Computed values

1. the 180° domain wall on (010) in polar orthorhombic (Pca21) ZrO2, with the tetragonal pattern reversed and the polar layers in register, which is locally Pbca, at +1% biaxial strain across the polar axis: HSE06 on r²SCAN+rVV10 geometries (remark: not checked against measurements) wall energy 25.3 mJ/m², barrier for the whole wall to move one step (with oxygen staying in its cation tetrahedron) 494.7 mJ/m²